Task: estimate the r2SCAN+U with the gap of HSE06, with independent particles result for Rb2MoO4 [Pnma].
Answer: film extinction coefficient at 193 nm 0.91 and real part of the film's complex refractive index at 193 nm 2.60

Q: What does r2SCAN with the gap of HSE06, with independent particles give for orthorhombic Y$_3$IrO$_7$ [Cmcm]?
A: The film extinction coefficient at 193 nm is 0.43 and the real part of the film's complex refractive index at 193 nm is 2.39.

Task: estimate the r2SCAN+rVV10, with independent particles result for monoclinic Ta$_3$Ni$_7$ [C2/m].
Answer: film extinction coefficient at 193 nm 2.48 and real part of the film's complex refractive index at 193 nm 1.15

Task: estimate the r2SCAN, with independent particles result for rhombohedral Ti$_4$Co$_3$ [R-3].
Answer: film extinction coefficient at 193 nm 2.22, real part of the film's complex refractive index at 193 nm 0.96 and thickness for OD 3 at 193 nm 51 nm

Q: What does r2SCAN, with independent particles give for tetragonal FeAl$_5$ [I4/mcm]?
A: The film extinction coefficient at 193 nm is 2.54 and the real part of the film's complex refractive index at 193 nm is 0.74.

Task: estimate the r2SCAN+rVV10, with independent particles result for cubic Sc$_3$SbTe$_3$ [I4$_1$32].
Answer: film extinction coefficient at 193 nm 1.61 and real part of the film's complex refractive index at 193 nm 1.63

Task: estimate the r2SCAN+rVV10, with independent particles result for orthorhombic Tb$_3$As$_2$S [Immm].
Answer: film extinction coefficient at 193 nm 1.96 and real part of the film's complex refractive index at 193 nm 2.12

Task: estimate the r2SCAN+U with the gap of HSE06, with independent particles result for BiMnO3 [C2/c].
Answer: film extinction coefficient at 193 nm 1.36 and real part of the film's complex refractive index at 193 nm 2.99

Task: estimate the r2SCAN, with independent particles result for MnPtZn2 [Fm-3m].
Answer: film extinction coefficient at 193 nm 1.97, real part of the film's complex refractive index at 193 nm 1.59 and thickness for OD 3 at 193 nm 55 nm

Task: estimate the r2SCAN, with independent particles result for tetragonal NaIr$_2$GaAs [P4/nmm].
Answer: film extinction coefficient at 193 nm 1.39, real part of the film's complex refractive index at 193 nm 1.59 and thickness for OD 3 at 193 nm 78 nm

Task: estimate the r2SCAN+U with the gap of HSE06, with independent particles result for cubic Li$_2$Ni$_3$F$_8$ [P4$_3$32].
Answer: film extinction coefficient at 193 nm 0.03 and real part of the film's complex refractive index at 193 nm 1.63

Task: estimate the r2SCAN with the gap of HSE06, with independent particles result for rhombohedral La$_2$NiOsO$_6$ [R-3].
Answer: film extinction coefficient at 193 nm 0.77, real part of the film's complex refractive index at 193 nm 2.52 and thickness for OD 3 at 193 nm 134 nm

Task: estimate the r2SCAN, with independent particles result for hexagonal DyAgHg [P6$_3$/mmc].
Answer: film extinction coefficient at 193 nm 1.80 and real part of the film's complex refractive index at 193 nm 1.01

Q: What does r2SCAN, with independent particles give for tetragonal Ba$_3$Ta$_2$O$_7$ [I4/mmm]?
A: The film extinction coefficient at 193 nm is 0.96 and the real part of the film's complex refractive index at 193 nm is 2.33.

Task: estimate the r2SCAN, with independent particles result for hexagonal Bi$_3$OSe$_3$ [P6$_3$/m].
Answer: film extinction coefficient at 193 nm 1.21, real part of the film's complex refractive index at 193 nm 0.90 and thickness for OD 3 at 193 nm 93 nm

Task: estimate the r2SCAN, with independent particles result for tetragonal ScTiO [P4/nmm].
Answer: film extinction coefficient at 193 nm 1.25 and real part of the film's complex refractive index at 193 nm 1.38

Q: What does r2SCAN, with independent particles give for cubic LiPu$_4$Ir$_3$ [Im-3m]?
A: The film extinction coefficient at 193 nm is 2.20 and the real part of the film's complex refractive index at 193 nm is 1.40.

Task: estimate the r2SCAN+rVV10, with independent particles result for orthorhombic La$_3$As$_2$O [Pnma].
Answer: film extinction coefficient at 193 nm 1.96 and real part of the film's complex refractive index at 193 nm 1.94

Q: What does r2SCAN+rVV10, with independent particles give for orthorhombic Ca$_3$Pt$_2$Bi$_3$ [Cmcm]?
A: The film extinction coefficient at 193 nm is 2.00, the real part of the film's complex refractive index at 193 nm is 1.54 and the thickness for OD 3 at 193 nm is 54 nm.

Task: estimate the r2SCAN, with independent particles result for Mn3Fe [Immm].
Answer: film extinction coefficient at 193 nm 2.00, real part of the film's complex refractive index at 193 nm 1.04 and thickness for OD 3 at 193 nm 56 nm

Q: What does r2SCAN, with independent particles give for hexagonal LaAuCd [P-62m]?
A: The film extinction coefficient at 193 nm is 1.63 and the real part of the film's complex refractive index at 193 nm is 1.28.

Task: estimate the r2SCAN with the gap of HSE06, with independent particles result for monticellite (CaMgSiO$_4$).
Answer: film extinction coefficient at 193 nm 0.00 and real part of the film's complex refractive index at 193 nm 1.83

Task: estimate the r2SCAN, with independent particles result for cubic Ti$_3$GaC [Pm-3m].
Answer: film extinction coefficient at 193 nm 2.61 and real part of the film's complex refractive index at 193 nm 1.19

Task: estimate the r2SCAN+rVV10, with independent particles result for tetragonal Ba$_5$CdZn$_2$ [I4/mcm].
Answer: film extinction coefficient at 193 nm 1.07 and real part of the film's complex refractive index at 193 nm 0.65